Computed values

Formula, Case, Functional, Remark, Result
clean β-Ga2O3(010) surface, "Cl atom (in AlCl2; bonded to Al) of reacted AlCl3 (split into AlCl2 (on Ga and O) and Cl (on Ga)), adsorbed at an areal density of 0.73/nm²", HSE06 ΔSCF on r²SCAN+rVV10 geometries, "not checked against measurements; the surface is metastable, as it has a lower form; other products may be lower", Cl 2p3/2 core-level shift (CLS) from the line of Cl bound to Al in gas-phase AlCl3 -1.45 eV
hydroxylated (-111) surface of monoclinic ZrO2 with 4.5 bridging OH groups per nm², "Cl atom (in HCl; bonded to H, and to Zr of the surface; accepting an H bond from O, donating an H bond to O) of reacted SOCl2 (split into OS (on O and Zr), HCl (with H from the slab, on Zr) and Cl (on Zr)), adsorbed at an areal density of 0.75/nm²", PBEsol ΔSCF on r²SCAN+rVV10 geometries, not checked against measurements; other products may be lower, Cl 2p3/2 core-level shift (CLS) from the line of Cl bound to S in gas-phase SOCl2 -1.54 eV
bare Cu2O (111) substrate, "Cl atom (bonded to Cu of the surface) of reacted Si(nPr)Cl3 (split into C3H7Cl2Si (on Cu and O) and Cl (on Cu)), adsorbed at an areal density of 0.81/nm²", r²SCAN ΔSCF on r²SCAN+rVV10 geometries, "not checked against measurements; another termination may be more stable; the surface is metastable, as it has a lower form; includes a rearrangement of the slab; other products may be lower", Cl 2p3/2 CLS vs. Cl bonded to Si in gas-phase Si(nPr)Cl3 -3.02 eV; initial-state part of the Cl 2p3/2 shift (relative to Cl bonded to Si in gaseous Si(nPr)Cl3) -0.79 eV; final-state (screening) part of the Cl 2p3/2 shift (relative to Cl bonded to Si in gaseous Si(nPr)Cl3) -2.23 eV
bare Si(100) p(2×2) surface with tilted dimers, "Cl atom (bonded to Mo) of intact adsorbed MoCl5, adsorbed at an areal density of 0.85/nm²", HSE06 ΔSCF on r²SCAN+rVV10 geometries, "not checked against measurements; may be in another magnetic state; at best metastable, as a reacted form is lower; less sure, as electrons probably drifted into a level that the hole pulls down", Cl 2p3/2 core-level shift (CLS) from the line of Cl bound to H in gas-phase HCl -3.68 eV
bare RuAl (110) substrate, "Cl atom (in Cl3Nb; bonded to Nb, and to Ru of the surface) of reacted NbCl5 (split into Cl3Nb (on Al and Ru) and 2 × Cl (on Al and Ru)), adsorbed at an areal density of 1.00/nm²", RPBE ΔSCF on r²SCAN+rVV10 geometries, not checked against measurements; other products may be lower, "ΔE_B(Cl 2p3/2) + Φ(adsorbate-free surface), relative to the average over 5 Cl bonded to Nb in gaseous NbCl5 -2.35 eV"
"monoclinic HfO2(001) after amination, with bridge-bonded NH2 at 3.8 nm⁻² and bridge-bonded OH at 3.8 nm⁻²", "Cl atom (in ClMoO2; bonded to Mo) of the adsorbed product of the step N-H* + MoO2Cl2 → N-MoO2Cl* + HCl, adsorbed at an areal density of 0.95/nm²", PBEsol ΔSCF on r²SCAN+rVV10 geometries, "not checked against measurements; the surface is metastable, as it has a lower form; the product may have lower forms", Cl 2p3/2 core-level shift (CLS) from the line of Cl bound to Mo in gas-phase MoO2Cl2 -3.38 eV
bare W(110) surface, "Cl atom (in Cl3Si; bonded to Si, and to W of the surface; one of 2 alike) of the adsorbed product of the step SiCl4 → SiCl3* + Cl*, adsorbed at an areal density of 0.88/nm²", PBEsol ΔSCF on r²SCAN+rVV10 geometries, not checked against measurements; the product may have lower forms, Cl 2p3/2 binding energy shift relative to Cl bonded to Si in gas-phase SiCl4 (work function of the adsorbate-free surface added) -2.47 eV
bare Mo(110), "Cl atom (in Cl3OW; bonded to W) of reacted WOCl4 (split into Cl3OW (on Mo) and Cl (on Mo)), coverage 0.89 per nm²", PBEsol ΔSCF on r²SCAN+rVV10 geometries, not checked against measurements; other products may be lower, Cl 2p3/2 binding energy shift relative to Cl bonded to W in gas-phase WOCl4 (work function of the adsorbate-free surface added) -2.69 eV
bare Rh(111) surface, "Cl atom (bonded to Si, and to Rh of the surface; one of 2 alike) of intact adsorbed SiMe2Cl2, adsorbed at an areal density of 1.01/nm²", r²SCAN ΔSCF on r²SCAN+rVV10 geometries, "not checked against measurements; at best metastable, as a reacted form is lower", "core-level Cl 2p3/2 binding-energy shift (relative to Cl bonded to Si in gaseous SiMe2Cl2, after adding the adsorbate-free surface's work function) -0.52 eV; initial-state part of the Cl 2p3/2 shift (relative to Cl bonded to Si in gaseous SiMe2Cl2, after adding the adsorbate-free surface's work function) 1.95 eV; final-state (screening) part of the Cl 2p3/2 shift (relative to Cl bonded to Si in gaseous SiMe2Cl2, after adding the adsorbate-free surface's work function) -2.47 eV"
"bare Ge(100), with buckled dimers (p(2×2))", "Cl atom (in Cl3Zr; bonded to Zr, and to Ge of the surface) of the adsorbed product of the step ZrCl4 → ZrCl3* + Cl*, coverage 0.78 per nm²", r²SCAN ΔSCF on r²SCAN+rVV10 geometries, not checked against measurements; the product may have lower forms, "Cl 2p3/2 core-level shift (CLS) from the line of Cl bound to Zr in gas-phase ZrCl4 -2.57 eV; initial-state component of the Cl 2p3/2 binding energy shift with respect to Cl bound to Zr in gaseous ZrCl4 -0.28 eV; Cl 2p3/2 BE shift due to final-state effects, referenced to Cl bound to Zr in ZrCl4 vapor -2.29 eV"
bare Ir(111), "Cl atom (in Cl4Mo; bonded to Mo) of the adsorbed product of the step MoCl5 → MoCl4* + Cl*, coverage 0.98 per nm²", r²SCAN ΔSCF on r²SCAN+rVV10 geometries, not checked against measurements; the product may have lower forms, "Cl 2p3/2 binding energy shift relative to Cl bonded to H in gas-phase HCl (work function of the adsorbate-free surface added) -4.04 eV; Cl 2p3/2 BE shift, initial-state part (adsorbate-free surface WF added, reference: Cl bonded to H in gas-phase HCl) -0.13 eV; electronic relaxation part of the work-function-corrected chlorine 2p3/2 XPS shift vs. Cl attached to H in HCl vapour (Φ of the adsorbate-free surface added) -3.91 eV"
surface-hydroxylated anatase TiO2(001) (4.7 OH_t/nm²), "Cl atom (bonded to Hf, and to Ti of the surface; one of 3 alike) of intact adsorbed HfCl4, adsorbed at an areal density of 0.78/nm²", PBEsol ΔSCF on r²SCAN+rVV10 geometries, not checked against measurements; the real surface's full reconstruction is left out, Cl 2p3/2 core-level shift (CLS) from the line of Cl bound to Hf in gas-phase HfCl4 -1.93 eV